Calculated properties

Q: What does r²SCAN give for a carbon-for-sulfur substitution (C$_{\mathrm{S}}$) in tungstenite (tungsten disulfide) [P6$_3$/mmc] (2H polytype, at the measured lattice, charge 0, atom: S with 3 W at 2.39 to 2.41 Å, 4.0 Å from the defect)?
A: The ground-state Bader charge of S is -0.70 e and the Δq$_{Bader}$(S) relative to the pristine bulk is -0.01 e.